Simulation summary

[r2SCAN+rVV10] clean Mo(110), O atom (bonded to C, and to 2 Mo of the surface) of intact adsorbed CO, adsorbed at an areal density of 0.89/nm²: bond length O-C = 1.27 Å, shortest bond length O-Mo (to the surface) = 2.29 Å, longest bond length O-Mo (to the surface) = 2.37 Å, height above the adsorbate-free surface's top heavy atom = 1.9 Å
[r2SCAN+rVV10] amorphous SiO2 bearing 4.1 silicon-bound CH3 groups per square nanometer, O atom (in C4H8O; bonded to C, and to Si of the surface) of reacted butanal (turned into C5H11O (with CH3 from the slab, on Si)), adsorbed at an areal density of 0.69/nm² (remark: one small patch, and a learned potential made the glass; other products may be lower): bond length O-C = 1.45 Å, bond length O-Si (to the surface) = 1.62 Å, height above the adsorbate-free surface's top heavy atom = -0.8 Å
[r2SCAN+rVV10] clean α-Al2O3(0001), O atom (in C3H5O2; bonded to C, and to Al of the surface) of reacted EtCOOH (split into C3H5O2 (on Al) and H (on O)), adsorbed at an areal density of 0.73/nm² (remark: other products may be lower): bond length O-C = 1.30 Å, bond length O-Al (to the surface) = 1.79 Å, height above the adsorbate-free surface's top heavy atom = 2.2 Å
[r2SCAN+rVV10] bare amorphous InGaZnO4, O atom (bonded to C, and to Zn of the surface) of intact adsorbed CO2, coverage 0.86 per nm² (remark: one small patch, and a learned potential made the glass; a bond of the surface opens): bond length O-C = 1.26 Å, bond length O-Zn (to the surface) = 2.00 Å, height above the adsorbate-free surface's top heavy atom = 0.0 Å
[r2SCAN+rVV10] clean Ir(111), O atom (bonded to C and Si; one of 2 alike) of intact adsorbed Si(OEt)4, adsorbed at an areal density of 0.98/nm²: bond length O-C = 1.43 Å, bond length O-Si = 1.62 Å, height above the adsorbate-free surface's top heavy atom = 4.2 Å
[r2SCAN+rVV10] hydroxylated (-111) face of monoclinic-phase HfO2 bearing 2.3 terminal and 2.3 bridging OH groups per square nanometer, O atom (bonded to C and Hf, and to Hf of the surface; one of 2 alike) of intact adsorbed Hf(OMe)4, adsorbed at an areal density of 0.76/nm² (remark: a bond of the surface opens): bond length O-C = 1.42 Å, bond length O-Hf = 2.17 Å, bond length O-Hf (to the surface) = 2.13 Å, height above the adsorbate-free surface's top heavy atom = 0.5 Å
[r2SCAN+rVV10] pristine CoSi2(111) terminated by a complete Si–Co–Si triple layer, O atom (bonded to C, and to Si of the surface) of intact adsorbed acetic acid, adsorbed at an areal density of 0.91/nm² (remark: at best metastable, as a reacted form is lower): bond length O-C = 1.26 Å, bond length O-Si (to the surface) = 1.81 Å, height above the adsorbate-free surface's top heavy atom = 1.7 Å
[r2SCAN+rVV10] β-Si3N4(0001) surface with 6.0 NH2 and 6.0 NH groups per nm², O atom (in C12H27HfO3; bonded to C and Hf; accepting an H bond from N; one of 3 alike) of the adsorbed product of the step N-H* + Hf(OtBu)4 → N-Hf(OtBu)3* + tBuOH, adsorbed at an areal density of 0.67/nm² (remark: the product may have lower forms): bond length O-C = 1.42 Å, bond length O-Hf = 1.98 Å, hydrogen-bond length from H to its acceptor (accepted from N) = 1.99 Å, height above the adsorbate-free surface's top heavy atom = 2.2 Å
[r2SCAN+rVV10] clean Ru(0001), O atom (in C2H3O; bonded to C, and to Ru of the surface) of reacted MeCHO (split into C2H3O (on Ru) and H (on Ru)), adsorbed at an areal density of 0.99/nm² (remark: other products may be lower): bond length O-C = 1.26 Å, bond length O-Ru (to the surface) = 2.12 Å, height above the adsorbate-free surface's top heavy atom = 2.0 Å
[r2SCAN+rVV10] hydrogen-passivated Si(100)-2×1 surface with a single H on every dimer atom, O atom (in COS; bonded to C) of reacted COS (inserted into a surface Si-Si bond), adsorbed at an areal density of 0.85/nm² (remark: other products may be lower): bond length O-C = 1.20 Å, height above the adsorbate-free surface's top heavy atom = 2.8 Å
[r2SCAN+rVV10] clean (001)-oriented C54 TiSi2 surface, O atom (bonded to C, and to Ti of the surface) of intact adsorbed CoCp(CO)2, adsorbed at an areal density of 0.64/nm² (remark: the thin slab distorts; the surface is metastable, as it has a lower form; at best metastable, as a reacted form is lower; a bond of the surface opens): bond length O-C = 1.25 Å, bond length O-Ti (to the surface) = 2.04 Å, height above the adsorbate-free surface's top heavy atom = 2.1 Å
[PBEsol at r2SCAN's lattice] 4H-silicon carbide, defect pair of an interstitial oxygen atom and aluminum substituting for silicon (O_i–Al_Si), 4H host, defect with charge -1 and Cs point-group symmetry: bond length O-C (at the defect) = 1.412 Å